Task: estimate the optB88-vdW result for a tungsten substitutional on iron (WFe) in tetragonal FeIr3 [No. 123] (1-in-8 replacement).
Answer: density of states N(E) averaged over approximately EF ± 0.4 eV 1.038 states/eV per atom, DOS spin polarization near EF 1.76 %, total magnetization of the cell 2.429 μ_B and maximum local spin moment 2.434 μ_B